Computed values

Crystal  Symmetry  System  Functional  Remark  Work function Φ [eV]
Sc2Ru3Al  Cmmm  (100)-oriented surface, t_film = 8.7 Å  DFT (r2SCAN)  -  4.26
Hf2TiSe6  -  Sb_Ti in a sheet, 1 in every 4 substituted  DFT (r2SCAN)  -  5.88
Sc6IrAs2  P-62m  (10-10)-oriented surface, t_film = 6.3 Å  DFT (PBEsol)  -  3.20
SrSn5  Immm  (010)-oriented surface, t_film = 13.9 Å  DFT (LDA)  doubtful: the k-mesh, or the interpolation on it, may be too coarse  4.01
SrNi2In2  -  film with its surfaces parallel to the (001) planes, with a thickness of about 10 Å, orientation given in the ordered crystal's own axes  DFT (r2SCAN)  -  4.07
PdAl2  Fm-3m  (110)-oriented surface, t_film = 10.4 Å  DFT (PBEsol)  -  4.55
MnAl2Ge  -  film with its surfaces parallel to the (001) planes, approximately 8 Å thick, indexed in the ordered unit cell, with In on the outermost Al sites  DFT (r2SCAN)  doubtful  4.15
ScAl2Si  I-4m2  (100)-oriented surface, t_film = 7.7 Å  hybrid DFT (HSE06)  -  3.81
Ir7Rh3  C2/m  (110)-oriented surface, t_film = 11.0 Å  optB86b-vdW  -  5.52
La5FeAg2  -  film with its surfaces parallel to the (010) planes, approximately 12 Å thick, indexed in the ordered unit cell, with Ce on the outermost La sites  DFT (LDA)  -  3.29
BaSrCuGe  R3m  (11-20)-oriented surface, t_film = 10.8 Å  DFT (PBEsol)  -  2.75
YAgAl  P-62m  (10-10) surface, 12.4 Å film  DFT (r2SCAN)  -  3.17
Ni6Zn2Ge  -  film with its surfaces parallel to the (10-10) planes, with a thickness of about 12 Å, orientation given in the ordered crystal's own axes  hybrid DFT (HSE06)  -  4.59
CaIrGa3  I4mm  (100)-oriented surface, t_film = 8.4 Å  DFT (LDA)  -  3.76
CuAlGe  F-43m  (110)-oriented surface, t_film = 8.1 Å  TM  -  4.46
TiVRhGa  F-43m  (110)-oriented surface, t_film = 8.6 Å  DFT (PBEsol)  -  4.51
LaCu2SnSb  -  film with its surfaces parallel to the (110) planes, ~9 Å thick ({100} of the parent tetragonal lattice), outermost Cu replaced by Au  hybrid DFT (HSE06)  -  4.00
CaInF6  Fm-3m  (001) surface, 12.9 Å film  vdW-DF3-opt1  -  9.77
AgTeSe4  P2/c  (010)-oriented surface, t_film = 7.9 Å  optPBE-vdW  -  5.75
La4Ir2Rh  C2/m  (110)-oriented surface, t_film = 12.2 Å  vdW-DF2  -  2.25
Ba6Au2Al  Fmmm  (100)-oriented surface, t_film = 5.7 Å  HISS  -  2.40
Mg2Ru2P  P4/mbm  (100)-oriented surface, t_film = 6.0 Å  DFT (r2SCAN)  -  3.63
Ag5Al2  R-3m  (10-11)-oriented surface, t_film = 10.0 Å  DFT (PBEsol)  doubtful: the cells may differ in a second way, such as a distortion that only some of them made, so their differences needn't come from the stated change  4.39
ordered Mg0.5Zn0.5La  P4/mmm  (110)-oriented surface, t_film = 5.3 Å  DFT (r2SCAN)  -  2.85
Pd6Sb2P  P-62m  (10-10)-oriented surface, t_film = 6.0 Å  SCAN+rVV10  doubtful: the k-mesh, or the interpolation on it, may be too coarse  4.68
ZrTa2NbN4  P-6m2  (11-20)-oriented surface, t_film = 6.0 Å  r2SCAN+D3(BJ)  -  3.91
Co2AgSn4  R-3m  (0001)-oriented surface, t_film = 9.0 Å  HISS  -  4.28
ScRhAs  P-62m  (10-10) surface, 22.7 Å film  r2SCAN+SOC  -  3.52
PdAg4Sn  C2/m  (110)-oriented surface, t_film = 7.6 Å  r2SCAN+SOC  -  4.36
PtNi2Si3  R3m  (11-20)-oriented surface, t_film = 3.7 Å  r2SCAN+rVV10  doubtful: the cells may differ in a second way, such as a distortion that only some of them made, so their differences needn't come from the stated change  4.91
Rh4Pd  -  film with its surfaces parallel to the (001) planes, ~14 Å thick ({110} of the parent cubic lattice), outermost Rh replaced by Co  hybrid DFT (HSE06)  doubtful  4.38
Mg2CuAl  P63/mmc  (0001)-oriented surface, t_film = 12.6 Å  DFT (r2SCAN)  doubtful  2.76